Computed values

| formula | symmetry | case | method | remark | result | experiment |
|---|---|---|---|---|---|---|
| K2H6GeO6 | R-3 | - | RPA@r2SCAN | - | enthalpy of formation -1.44 eV per atom | - |
| trigonal NaRhS₂ | #164 | - | TASK | - | hole effective mass (harmonic mean over directions) 1.268 m₀ | - |
| InGa3PSb2As | Pmm2 | - | r2SCAN+D3(BJ) | - | enthalpy of formation -0.26 eV per atom | - |
| Pd3Zn | Pm-3m | -1.5% biaxial strain in the (001) plane | HSE12 | - | volume 14.7 Å^3/atom | - |
| orthorhombic GaInNAs | #31 | -2% equibiaxial strain in (001) | MS1 | - | volume 18.6 Å^3/atom | - |
| hcp In | - | - | DFT-PBEsol | - | θD from the mean sound velocity 74.30 K | In (I4/mmm): Debye temperature 112 K (calorimetric, limit T to 0 K) |
| cubic TaNi₂Al | #225 | - | WC | - | calculated band gap 0.00 eV | band gap 0 eV (Heusler, a metal, no gap) |
| PtCu4 | I4/m | - | EAM (force field) | - | K0 155 GPa | - |
| trigonal MgZn₃Se₃Te | #156 | - | DFT (LDA) | - | average electron effective mass 0.09 m₀ | - |
| monoclinic ordered HgBr₁.₅I₀.₅ | #8 | - | HSE06+D3 | - | volume 37.4 Å^3/atom | - |
| monoclinic Rb₂LiAgThO₄ | #8 | - | DFT-PBEsol | - | enthalpy of formation -2.01 eV per atom | - |
| tetragonal Ti₅WGa₂ | #139 | - | r2SCAN+SOC | - | calculated band gap 0.00 eV | - |
| rhombohedral Ti₃Al₂ | #166 | - | PET-OMat-S (machine-learned potential) | - | K0 111 GPa | - |
| orthorhombic CN₂OS₂ | #19 | at 2 GPa | PBEsol+D3 | doubtful: it relaxed to a cell whose proportions differ from the given one's by over 8% | calculated smallest direct gap 1.962 eV | - |
| NaCd2GaS4 | I-42m | - | DFT-PBEsol | - | elastic stiffness constant C33 49.00 GPa; elastic stiffness constant C44 24.28 GPa; isotropic Poisson ratio (VRH) 0.363; longitudinal wave velocity of the polycrystalline aggregate 4.255 km/s; transverse sound velocity vt of the polycrystalline aggregate 1.976 km/s; θD from the mean sound velocity 230.3 K | - |
| monoclinic KRbTl₂O₂ | #8 | -1.6% equibiaxial strain in (010) | r2SCAN+D3(BJ) | - | static relative permittivity 9.4 | - |
| triclinic K₄H₄TeS₃ | #1 | - | DFT-PBEsol | - | density 2.376 g/cc; average nearest-neighbor distance 1.929 Å; unit-cell parameter a 5.339 Å; length of lattice vector b 7.393 Å; c lattice constant 7.558 Å; average Te nearest-neighbor distance 2.491 Å | - |
| monoclinic LaSO₃Cl | #11 | - | DFT-PBEsol | - | θD from the mean sound velocity 248.5 K | - |
| trigonal MgCd₃S₃Se | #156 | +1.2% equibiaxial strain in (0001) | DFT (r2SCAN) | - | static relative permittivity 8.6 | - |
| monoclinic PbCd₂Se₂S | #8 | - | MS1 | doubtful: the cell and its end members may not have kept one structure | enthalpy of mixing ΔH_mix from the Imm2 end members PbCd₂S₃ and PbCd₂Se₃ 0.547 meV/atom | - |
| tetragonal Mg₂GeSiAs₄ | #82 | - | DFT (r2SCAN) | - | volume 24.0 Å^3/atom | - |
| trigonal CV₂ | #164 | -2.4% [11-20] uniaxial strain | DFT-PBEsol | without LO-TO splitting | highest-frequency Γ mode without LO–TO splitting 728 cm⁻¹ | - |
| tetragonal HfInZn | #129 | - | vdW-DF-cx | - | calculated band gap 0.00 eV | - |
| tetragonal Mg₄AlSn | #123 | - | hybrid DFT (HSE06) | - | calculated band gap 0.00 eV | - |